DFT-r2SCAN run on GaAl5O9 in Cc, monoclinic finished: formation enthalpy = -3.10 eV/atom
DFT-PBEsol run on CaCu2O4 in Ccce, orthorhombic finished: K0 = 71 GPa
r²SCAN+rVV10 run on AlSi12C12NH in P-3m1, trigonal finished: theoretical band gap of the free-standing monolayer = 0.55 eV
DFT-r2SCAN run on Dy2Ru2GaSi3 in Amm2 finished: elastic shear modulus = 79 GPa, Young's modulus = 197 GPa
DFT-r2SCAN run on TaPd2Pt in I4/mmm, tetragonal finished: magnetic moment per atom = 0.00 Bohr magnetons per atom
DFT-HSE06 run on Sn5V6O24 in R3, rhombohedral finished: theoretical band gap Eg = 3.93 eV
DFT-r2SCAN run on VCr2C2H in P-3m1 finished: theoretical band gap Eg = 0.00 eV
the study of a defect (r²SCAN, against HSE06's band edges) run on BeAl35C26As in Cm, monoclinic, H interstitial defect (H_i) finished: defect formation enthalpy at mid-gap EF under the growth conditions most favourable to the defect = 1.12 eV
r²SCAN+rVV10 run on SbSe2 in C2/m, monoclinic finished: elastic shear modulus = 17 GPa, Young's modulus = 42 GPa
DFT-r2SCAN run on CuAl2PN4 in I-42m finished: elastic shear modulus = 119 GPa, Young's modulus = 303 GPa
r²SCAN+U run on Ge2MoO6(110) slab in Pbcn, orthorhombic finished: specific surface energy = 1.07 J m⁻²
DFT-r2SCAN run on K2Hf(AsO4)2 in P-3 finished: magnetic moment per atom = 0.00 Bohr magnetons per atom